DFT-r2SCAN run on hexagonal gallium mononitride, Ca_{Ga}–Mn_{Ga} complex, net magnetization 4 μB (q = -1), 5 μB (q = -2) (remark: the pair isn't bound at some charges; such values missed their lab check) finished: ΔE_rel at q = -1, initial geometry q = -2 = 0.63 eV, Huang–Rhys factor on the q = -1 potential energy surface, starting from the q = -2 structure = 12, ħω_eff, charge state q = -1, along the -1/-2 configuration coordinate = 45 meV, ΔE_rel at q = -2, initial geometry q = -1 = 0.65 eV, Huang–Rhys factor on the q = -2 potential energy surface, starting from the q = -1 structure = 13, ħω_eff, charge state q = -2, along the -1/-2 configuration coordinate = 43 meV
DFT-r2SCAN run on α-aluminum(III) oxide, Si_{Al} defect, total spin moment of 1 μB in the 0 charge state and 0 μB in the -1 charge state, with a metastable structure in the -1 charge state (remark: one charge is never the lowest (negative U); such values missed their lab check) finished: ΔE_rel at q = 0, initial geometry q = -1 = 1.80 eV, Huang–Rhys factor on the q = 0 potential energy surface, starting from the q = -1 structure = 25, ħω_eff, charge state q = 0, along the 0/-1 configuration coordinate = 67 meV, ΔE_rel at q = -1, initial geometry q = 0 = 1.49 eV, Huang–Rhys factor on the q = -1 potential energy surface, starting from the q = 0 structure = 21, ħω_eff, charge state q = -1, along the 0/-1 configuration coordinate = 64 meV
HISS run on hexagonal lanthanum sesquioxide (space group No. 164), Bi_{La} defect, net magnetization 1 μB (q = -1), 0 μB (q = -2) (remark: one charge is never the lowest (negative U); the same atoms are lower as another defect; such values missed their lab check) finished: ΔE_rel at q = -1, initial geometry q = -2 = 1.20 eV, Huang–Rhys factor on the q = -1 potential energy surface, starting from the q = -2 structure = 54, ħω_eff, charge state q = -1, along the -1/-2 configuration coordinate = 18 meV, ΔE_rel at q = -2, initial geometry q = -1 = 1.29 eV, Huang–Rhys factor on the q = -2 potential energy surface, starting from the q = -1 structure = 49, ħω_eff, charge state q = -2, along the -1/-2 configuration coordinate = 22 meV
DFT-r2SCAN run on 4H-SiC (space group P63mc), P on Si's site next to a vacancy of C, on the quasi-cubic site of C and the quasi-cubic site of Si, net spin 0 μB at charge +1 and 1 μB at charge 0, in a metastable form at charge +1 (remark: such values missed their lab check) finished: ΔE_rel at q = +1, initial geometry q = 0 = 0.50 eV, Huang–Rhys factor on the q = +1 potential energy surface, starting from the q = 0 structure = 12, ħω_eff, charge state q = +1, along the +1/0 configuration coordinate = 37 meV, ΔE_rel at q = 0, initial geometry q = +1 = 0.48 eV, Huang–Rhys factor on the q = 0 potential energy surface, starting from the q = +1 structure = 11, ħω_eff, charge state q = 0, along the +1/0 configuration coordinate = 39 meV
HISS run on monoclinic zirconium(IV) oxide, Pt_{Zr} defect, total spin moment of 1 μB in the -3 charge state and 0 μB in the -4 charge state, with a metastable structure in the -4 charge state (remark: one charge is never the lowest (negative U); it has rearranged away from the named sites; a lower electronic state was found; such values missed their lab check) finished: ΔE_rel at q = -3, initial geometry q = -4 = 1.57 eV, Huang–Rhys factor on the q = -3 potential energy surface, starting from the q = -4 structure = 73, ħω_eff, charge state q = -3, along the -3/-4 configuration coordinate = 19 meV, ΔE_rel at q = -4, initial geometry q = -3 = 1.71 eV, Huang–Rhys factor on the q = -4 potential energy surface, starting from the q = -3 structure = 70, ħω_eff, charge state q = -4, along the -3/-4 configuration coordinate = 22 meV
DFT-HSE06 run on c-boron nitride, Cr_{B} defect, net magnetization 3 μB (q = 0), 4 μB (q = -1) (remark: such values missed their lab check) finished: ΔE_rel at q = 0, initial geometry q = -1 = 0.56 eV, Huang–Rhys factor on the q = 0 potential energy surface, starting from the q = -1 structure = 7.6, ħω_eff, charge state q = 0, along the 0/-1 configuration coordinate = 62 meV, ΔE_rel at q = -1, initial geometry q = 0 = 0.54 eV, Huang–Rhys factor on the q = -1 potential energy surface, starting from the q = 0 structure = 7.3, ħω_eff, charge state q = -1, along the 0/-1 configuration coordinate = 61 meV
DD-r2SCAN run on baddeleyite-type hafnium(IV) oxide, Ba_{Hf}–V_{O} complex, O sublattice position coordinated by 3 Hf atoms, mean separation 2.08 Å, total spin magnetization 1 μB (charge state -1), 0 μB (charge state -2) (remark: such values missed their lab check) finished: ΔE_rel at q = -1, initial geometry q = -2 = 0.99 eV, Huang–Rhys factor on the q = -1 potential energy surface, starting from the q = -2 structure = 30, ħω_eff, charge state q = -1, along the -1/-2 configuration coordinate = 26 meV, ΔE_rel at q = -2, initial geometry q = -1 = 0.90 eV, Huang–Rhys factor on the q = -2 potential energy surface, starting from the q = -1 structure = 29, ħω_eff, charge state q = -2, along the -1/-2 configuration coordinate = 24 meV
DFT-r2SCAN run on diamond cubic elemental silicon, Al_{Si}–Pt_{Si} complex, net magnetization 1 μB (q = 0), 0 μB (q = -1) (remark: the spin is unsure; such values missed their lab check) finished: ΔE_rel at q = 0, initial geometry q = -1 = 0.13 eV, Huang–Rhys factor on the q = 0 potential energy surface, starting from the q = -1 structure = 9.3, ħω_eff, charge state q = 0, along the 0/-1 configuration coordinate = 14 meV, ΔE_rel at q = -1, initial geometry q = 0 = 0.14 eV, Huang–Rhys factor on the q = -1 potential energy surface, starting from the q = 0 structure = 9.5, ħω_eff, charge state q = -1, along the 0/-1 configuration coordinate = 15 meV
DFT-HSE06 run on cubic diindium trioxide, Te_{O} defect, net magnetization 1 μB (q = +1), 0 μB (q = 0) (remark: one charge is never the lowest (negative U); such values missed their lab check) finished: ΔE_rel at q = +1, initial geometry q = 0 = 1.01 eV, Huang–Rhys factor on the q = +1 potential energy surface, starting from the q = 0 structure = 56, ħω_eff, charge state q = +1, along the +1/0 configuration coordinate = 15 meV, ΔE_rel at q = 0, initial geometry q = +1 = 0.92 eV, Huang–Rhys factor on the q = 0 potential energy surface, starting from the q = +1 structure = 50, ħω_eff, charge state q = 0, along the +1/0 configuration coordinate = 15 meV
DFT-r2SCAN run on zincblende SiGe (space group No. 216), C_{Si}–V_{Ge} complex, ordered-alloy cell, N↑ − N↓ equivalent to 0 μB with defect charge 0 and 1 μB with defect charge -1 (remark: the same atoms are lower as another defect; the spin is unsure; may be a broken-symmetry spin state; from an extrapolated curve; such values missed their lab check) finished: ΔE_rel at q = 0, initial geometry q = -1 = 0.20 eV, Huang–Rhys factor on the q = 0 potential energy surface, starting from the q = -1 structure = 17, ΔE_rel at q = -1, initial geometry q = 0 = 0.30 eV, Huang–Rhys factor on the q = -1 potential energy surface, starting from the q = 0 structure = 20
HISS run on β-trisilicon tetranitride, O_{N}–O_{i} complex, N sublattice position coordinated by 3 Si atoms, mean separation 1.73 Å, total spin magnetization 1 μB (charge state 0), 0 μB (charge state -1) (remark: from an extrapolated curve; such values missed their lab check) finished: ΔE_rel at q = 0, initial geometry q = -1 = 1.75 eV, Huang–Rhys factor on the q = 0 potential energy surface, starting from the q = -1 structure = 38
HISS run on ZB gallium monoarsenide, Sn_{Ga}–V_{As} complex, total spin moment of 1 μB in the +1 charge state and 0 μB in the 0 charge state, with a metastable structure in the +1 charge state (remark: one charge is never the lowest (negative U); such values missed their lab check) finished: ΔE_rel at q = +1, initial geometry q = 0 = 0.59 eV, ΔE_rel at q = 0, initial geometry q = +1 = 0.64 eV
HISS run on InGaZnO4 (space group P2/m), N on O's site next to a vacancy of Zn, with its cations ordered, on the O site with 3 In + 1 Zn neighbours at a mean 2.12 Å, and after taking an electron on the O site with 2 Ga + 2 Zn neighbours at a mean 1.99 Å, net spin 0 μB at charge +3 and 1 μB at charge +2 (remark: it has rearranged away from the named sites; the same atoms are lower as another defect; an unsure charge correction; such values missed their lab check) finished: ΔE_rel at q = +3, initial geometry q = +2 = 1.61 eV, Huang–Rhys factor on the q = +3 potential energy surface, starting from the q = +2 structure = 69, ħω_eff, charge state q = +3, along the +3/+2 configuration coordinate = 21 meV, ΔE_rel at q = +2, initial geometry q = +3 = 1.82 eV, Huang–Rhys factor on the q = +2 potential energy surface, starting from the q = +3 structure = 60, ħω_eff, charge state q = +2, along the +3/+2 configuration coordinate = 28 meV
HISS run on w-aluminium nitride, Al_{i} defect, total spin moment of 0 μB in the +3 charge state and 1 μB in the +2 charge state, with a metastable structure in the +2 charge state (remark: one charge is never the lowest (negative U); such values missed their lab check) finished: ΔE_rel at q = +3, initial geometry q = +2 = 1.86 eV, ΔE_rel at q = +2, initial geometry q = +3 = 1.60 eV
DFT-r2SCAN run on tetragonal SrTiO3 (space group I4/mcm), Ag on Ti's site, net spin 2 μB at charge -1 and 1 μB at charge -2 (remark: depends on the cell's size; may include a distortion of the host itself; such values missed their lab check) finished: ΔE_rel at q = -1, initial geometry q = -2 = 0.87 eV, Huang–Rhys factor on the q = -1 potential energy surface, starting from the q = -2 structure = 41, ħω_eff, charge state q = -1, along the -1/-2 configuration coordinate = 15 meV, ΔE_rel at q = -2, initial geometry q = -1 = 0.89 eV, Huang–Rhys factor on the q = -2 potential energy surface, starting from the q = -1 structure = 39, ħω_eff, charge state q = -2, along the -1/-2 configuration coordinate = 16 meV
DD-r2SCAN run on α-quartz SiO2 (space group P3221), interstitial F, net spin 0 μB at charge +1 and 1 μB at charge 0, in a metastable form at charge 0 (remark: the same atoms are lower as another defect; a lower electronic state was found; such values missed their lab check) finished: ΔE_rel at q = +1, initial geometry q = 0 = 3.56 eV, Huang–Rhys factor on the q = +1 potential energy surface, starting from the q = 0 structure = 42, ħω_eff, charge state q = +1, along the +1/0 configuration coordinate = 82 meV, ΔE_rel at q = 0, initial geometry q = +1 = 5.30 eV, Huang–Rhys factor on the q = 0 potential energy surface, starting from the q = +1 structure = 120, ħω_eff, charge state q = 0, along the +1/0 configuration coordinate = 41 meV
DFT-HSE06 run on zinc-blende InP (space group F-43m), Na on In's site, net spin 0 μB at charge 0 and 1 μB at charge -1 (remark: the spin is unsure; from an extrapolated curve; such values missed their lab check) finished: ΔE_rel at q = 0, initial geometry q = -1 = 0.74 eV, ΔE_rel at q = -1, initial geometry q = 0 = 1.66 eV
DD-r2SCAN run on rutile tin(IV) oxide (space group No. 136), Pd_{Sn} defect, net magnetization 1 μB (q = +1), 0 μB (q = 0) (remark: such values missed their lab check) finished: ΔE_rel at q = +1, initial geometry q = 0 = 0.94 eV, Huang–Rhys factor on the q = +1 potential energy surface, starting from the q = 0 structure = 27, ħω_eff, charge state q = +1, along the +1/0 configuration coordinate = 28 meV, ΔE_rel at q = 0, initial geometry q = +1 = 1.10 eV, Huang–Rhys factor on the q = 0 potential energy surface, starting from the q = +1 structure = 28, ħω_eff, charge state q = 0, along the +1/0 configuration coordinate = 33 meV
DD-r2SCAN run on cubic yttrium sesquioxide, Sc_{Y} defect, Y sublattice position coordinated by 6 O atoms, mean separation 2.28 Å, total spin magnetization 0 μB (charge state 0), 1 μB (charge state -1) (remark: from an extrapolated curve; such values missed their lab check) finished: ΔE_rel at q = -1, initial geometry q = 0 = 1.40 eV, Huang–Rhys factor on the q = -1 potential energy surface, starting from the q = 0 structure = 36
HISS run on β-gallium sesquioxide, Pb_{Ga} defect, Ga sublattice position coordinated by 6 O atoms, mean separation 2.00 Å, total spin magnetization 0 μB (charge state +1), 1 μB (charge state 0) (remark: one charge is never the lowest (negative U); such values missed their lab check) finished: ΔE_rel at q = +1, initial geometry q = 0 = 1.44 eV, Huang–Rhys factor on the q = +1 potential energy surface, starting from the q = 0 structure = 31, ħω_eff, charge state q = +1, along the +1/0 configuration coordinate = 42 meV, ħω_eff, charge state q = 0, along the +1/0 configuration coordinate = 37 meV
DD-r2SCAN run on wurtzite zinc monoxide (space group No. 186), Bi_{Zn} defect, net magnetization 1 μB (q = +2), 0 μB (q = +1) (remark: such values missed their lab check) finished: ΔE_rel at q = +2, initial geometry q = +1 = 0.70 eV, Huang–Rhys factor on the q = +2 potential energy surface, starting from the q = +1 structure = 15, ħω_eff, charge state q = +2, along the +2/+1 configuration coordinate = 40 meV, ΔE_rel at q = +1, initial geometry q = +2 = 0.76 eV, Huang–Rhys factor on the q = +1 potential energy surface, starting from the q = +2 structure = 16, ħω_eff, charge state q = +1, along the +2/+1 configuration coordinate = 41 meV
DD-r2SCAN run on cubic zinc telluride (space group No. 216), V_{Te} defect, net magnetization 1 μB (q = +1), 0 μB (q = 0) (remark: one charge is never the lowest (negative U); such values missed their lab check) finished: ΔE_rel at q = 0, initial geometry q = +1 = 1.36 eV
HISS run on hafnium zirconate (space group No. 7), Au_{Hf} defect, net magnetization 1 μB (q = 0), 0 μB (q = -1) (remark: such values missed their lab check) finished: ΔE_rel at q = 0, initial geometry q = -1 = 1.23 eV, Huang–Rhys factor on the q = 0 potential energy surface, starting from the q = -1 structure = 32, ħω_eff, charge state q = 0, along the 0/-1 configuration coordinate = 33 meV, ΔE_rel at q = -1, initial geometry q = 0 = 1.26 eV, Huang–Rhys factor on the q = -1 potential energy surface, starting from the q = 0 structure = 40, ħω_eff, charge state q = -1, along the 0/-1 configuration coordinate = 27 meV
DFT-r2SCAN run on cubic magnesium monoxide (space group No. 225), V_{Mg} defect, net magnetization 1 μB (q = -1), 0 μB (q = -2) (remark: less sure for a partly filled level; from an extrapolated curve; such values missed their lab check) finished: ΔE_rel at q = -1, initial geometry q = -2 = 0.53 eV, Huang–Rhys factor on the q = -1 potential energy surface, starting from the q = -2 structure = 6.6